DFT results

crystal & system & theory & remark & quadrupole coupling C_Q of ¹⁷O [MHz] & field-gradient asymmetry η \\
\hline
non-crystalline InGaZnO$_4$ & O atom (bonded to 2 In and 1 Ga; to 2 In and 2 Ga without the defect; 2.08 Å from the defect) at an O vacancy (charge +2; the missing O was bonded to 2 In and 1 Ga; nearest metals Ga at 2.1 Å, In at 2.5 Å, In at 2.5 Å, Ga at 2.6 Å and Ga at 3.3 Å) & DFT-r2SCAN & such values missed their lab check; a learned potential made the glass & 5.71 & 0.05 \\